First-principles data

formula; symmetry; system; measured; functional; remark; electron effective mass m* [m₀]
cubic diamond (carbon); -; at p = 2 GPa; C (diamond, Fd-3m) at ambient pressure: electron mass 0.386 m_e (single crystal, conductivity, time-resolved cyclotron resonance); DFT (LDA); -; 0.40
ordered In₀.₆₂₅Ga₀.₃₇₅S; C2; -; -; DFT-PBE; -; 0.32
Al2AsNO8; P222; -; -; PBE+D3; -; 0.70
Pb4S2SeTe; P2/m; -; -; revTPSS; doubtful: the gap is so narrow that the bands may be inverted; 0.13
Ti₂SnZrPb₂Sr₂O₁₂; I4mm; -; -; DFT-PBEsol; doubtful; 0.72
Sc₂Ge₂Te₅; P3̄m1; -3% biaxial strain parallel to (0001); -; r2SCAN+rVV10; -; 0.62
ordered Ga₀.₇₅Al₀.₂₅Sb₀.₂₅P₀.₂₅As₀.₅; Pm; -1.5% biaxial strain parallel to (001); -; DFT-PBEsol; -; 0.11
Al₂GaN₂P; P2₁; [100] axis strained uniaxially by +3%; -; PBEsol+D3; -; 0.40
TiSn2Si3O12; P2; +2% biaxial strain in the (100) plane; -; DFT-r2SCAN; -; 0.91
ordered Sn₀.₂₅Ge₀.₅Si₀.₂₅O₂; C2/m; +3% biaxial strain parallel to (001); -; r2SCAN+D3(BJ); -; 0.27
ordered W₀.₇₅Mo₀.₂₅S₀.₂₅Se₁.₇₅; P3m1; +2% (0001) biaxial strain, out-of-plane dimension fixed; -; rev-vdW-DF2; -; 0.47
SnHfSr₂O₆; I4/m; -; -; DFT-PBE; -; 0.39
ordered MoSe₁.₅Te₀.₅; P3m1; +0.75% biaxial strain parallel to (0001); -; DFT (LDA); -; 0.52
In₃Sc₄N₇; C2/m; -; -; DFT-PBEsol; -; 0.52
SnSiN2O; Cc; -; -; DFT-PBEsol; -; 0.40
Cd2SnGeO6; R3; -; -; mBJ; -; 0.27